First-principles data

ScFeCaO4 (P21/m, monoclinic)
functional: r2SCAN+U
crystallographic density D_x: 4.33 g/cm^3
energy relative to competing phases: 13 meV atom⁻¹